When Fe<sub>4</sub>Co (215) (I4/mmm) is calculated with r2SCAN, the electron work function is 4.13 eV.
When Sc<sub>6</sub>As<sub>5</sub>S (131) (C2/m) is calculated with r2SCAN, the electron work function is 3.83 eV.
When Ti<sub>5</sub>Si<sub>3</sub>B (0001) (P6<sub>3</sub>/mcm) is calculated with r2SCAN, the electron work function is 3.41 eV.
We ran r2SCAN on B2 LiPd (310) and found that its electron work function is 3.58 eV.
We ran r2SCAN on Nb<sub>5</sub>AlC<sub>2</sub> (010) (Immm) and found that its electron work function is 3.51 eV.
We ran r2SCAN on La<sub>2</sub>Ni<sub>3</sub>Ir (02-21) (R-3m) (no spin) and found that its electron work function is 2.67 eV.
We ran r2SCAN+rVV10 on Pt<sub>2</sub>Al<sub>3</sub> (01-11) (P-3m1) and found that its electron work function is 4.46 eV.
We ran r2SCAN on La<sub>2</sub>Cu<sub>2</sub>Ag (041) (Cmmm) and found that its electron work function is 2.95 eV.
We ran r2SCAN on SmRh<sub>3</sub>C (111) (Pm-3m) and found that its electron work function is 4.26 eV.
When C40 TiSi<sub>2</sub> (0001) is calculated with PBEsol, the electron work function is 3.86 eV. In experiments on TiSi2 (Fddd), the work function is 3.95 eV.
When the (0001) surface of Fe6Ga2Al (P-3m1) is calculated with r2SCAN, the electron work function is 4.34 eV.
We ran r2SCAN on Sr<sub>3</sub>MnN<sub>3</sub> (20-21) (P6<sub>3</sub>/m) and found that its electron work function is 2.19 eV.
We ran r2SCAN on Ta<sub>3</sub>In (211) (Pm-3n) and found that its electron work function is 4.13 eV.
When USnTe<sub>4</sub> (010) (Imm2) is calculated with r2SCAN+rVV10, the electron work function is 4.59 eV.
When the (021) surface of Zr3S (Cmcm) is calculated with r2SCAN+rVV10, the electron work function is 3.78 eV.
We ran r2SCAN on ThRh<sub>2</sub>Si<sub>2</sub> (105) (I4/mmm) and found that its electron work function is 3.70 eV.
We ran r2SCAN on GdRu<sub>4</sub>Sn<sub>4</sub>Sb<sub>2</sub> (101) (I-42m) and found that its electron work function is 4.07 eV.
When ZrNiAs (210) (Pnma) (no spin) is calculated with r2SCAN, the electron work function is 3.91 eV.
When a (201)-oriented surface of orthorhombic CoFeGe4 (Cmmm, orthorhombic) is calculated with r2SCAN, the electron work function is 4.56 eV.
When the (010) surface of Pd8Au3 (C2/m) is calculated with r2SCAN, the electron work function is 5.21 eV.
When LuBiO<sub>2</sub> (01-15) (R-3m) is calculated with r2SCAN, the electron work function is 3.22 eV.
When Pd<sub>6</sub>B (13-3) (C2/c) is calculated with PBEsol, the electron work function is 5.20 eV.
When Hf<sub>6</sub>InN (3-2-12) (R-3) is calculated with r2SCAN, the electron work function is 3.75 eV.
We ran r2SCAN+rVV10 on La<sub>4</sub>Mg (105) (I4/mmm) and found that its electron work function is 3.32 eV.
We ran r2SCAN on Gd<sub>3</sub>InSi (201) (Cmmm) and found that its electron work function is 3.49 eV.
When HfZr<sub>4</sub>N (100) (C2/c) is calculated with r2SCAN, the electron work function is 3.66 eV.
We ran r2SCAN on L12 ScIr<sub>3</sub> (111) and found that its electron work function is 4.50 eV.
When HfZr<sub>2</sub>O (11-1) (C2/c) is calculated with r2SCAN, the electron work function is 3.57 eV.
We ran r2SCAN on Mn<sub>3</sub>Co<sub>4</sub>Ga (100) (I4/mmm) and found that its electron work function is 4.50 eV.
We ran r2SCAN+rVV10 on the (10-13) surface of ZrTiAl (P63/mmc) and found that its electron work function is 3.86 eV.
When PdCu<sub>3</sub>Au<sub>4</sub> (104) (P4/mmm) is calculated with r2SCAN, the electron work function is 5.02 eV.
We ran r2SCAN on LaAgSi<sub>2</sub> (150) (Cmcm) and found that its electron work function is 3.73 eV.